[HSE] ordered ZnGe₀.₅Si₀.₅As₂ (I4̄): HSE06 hole complexity factor = 1.0, smallest principal hole effective mass (HSE06) = 0.30 m₀, HSE06 hole effective mass along the heaviest direction = 0.42 m₀, minimum same-k energy spacing between the topmost valence band and the next near the valence band maximum in HSE06 = 0.07 eV, assured hole complexity factor calculated with the HSE06 hybrid functional = 1.0, assured valence-band density of states effective mass at the HSE06 level = 0.36 m₀
[HSE] CuIn₃Sb₂Te₂ (P4̄m2): HSE06 hole complexity factor = 0.9, smallest principal hole effective mass (HSE06) = 0.38 m₀, HSE06 hole effective mass along the heaviest direction = 0.42 m₀, minimum same-k energy spacing between the topmost valence band and the next near the valence band maximum in HSE06 = 0.04 eV, assured hole complexity factor calculated with the HSE06 hybrid functional = 0.9, assured valence-band density of states effective mass at the HSE06 level = 0.37 m₀